Calculated properties

Task: estimate the r2SCAN result for AuCu3Sn4 (P-3m1) (+1% uniaxial deformation along [11-20]).
Answer: ⟨ε⊥⟩ -0.387 %

Q: What does r2SCAN give for Nb5Te4 (I4/m) (+2% uniaxial strain along [001])?
A: The ⟨ε⊥⟩ is -0.534 %.